| formula | space group | system | method | result |
|---|---|---|---|---|
| BaMgAsF | P4/nmm | fixed BaMgPF cell | GGA-PBEsol | static permittivity 13.3 |
| Ba3La4S9 | R3 | - | GGA-PBEsol | lowest optical phonon at the zone centre (negative if imaginary) 55.67 cm⁻¹; mean electronic relative permittivity 5.476; long-wavelength refractive index (mean over directions) 2.340; birefringence (extraordinary less ordinary index) 0.073 |
| Ti3VCN | Imm2 | - | MACE-MPA-0 (machine-learned potential) | volume 12.6 Å³ per atom |
| strontium iron sulfide SrFe2S4 | I4/m | fixed BaFe2S4 cell | evGW0@r²SCAN | calculated band gap 3.36 eV |